DFT results

(CH3)2NNH2(ads) → CH3N(CH2)NH2(ads) + H(ads) on acetylacetonate-covered Mo(110) (2.3 ligands/nm²), 1.75 nm² cell, acac: acetylacetonate by optB88-vdW//rev-vdW-DF2 (remark: the same calculation in rev-vdW-DF2 missed its lab check on clean surfaces' barriers; the layer has a lower arrangement that the search missed) → transition-state energy relative to the adsorbed reactant 0.57 eV